DFT results

With LAK on r2SCAN geometries, we obtain for an O atom (bonded to 1 In, 1 Ga and 1 Zn; 3.41 Å from the defect) at interstitial H (charge -1; as H on metal; nearest metals Ga at 1.6 Å, Zn at 2.9 Å, Ga at 3.2 Å, In at 3.2 Å and Ga at 3.3 Å) in amorphous InGaZnO4 (remark: such values missed their lab check; a learned potential made the glass; usually not the lowest form at this charge) a ¹⁷O quadrupolar coupling constant C_Q of 4.79 MHz.

With LAK on r2SCAN geometries, we obtain for an O atom (bonded to 1 Ga and 2 Zn; to 1 In, 1 Ga and 2 Zn without the defect; 3.68 Å from the defect) at interstitial H (charge +1; as a hydroxyl; nearest metals Zn at 2.3 Å, Zn at 2.4 Å, Zn at 2.8 Å, In at 2.9 Å and Zn at 2.9 Å) in amorphous 4:2:3 indium-gallium-zinc oxide (remark: such values missed their lab check; a learned potential made the glass) a ¹⁷O quadrupolar coupling constant C_Q of 4.49 MHz.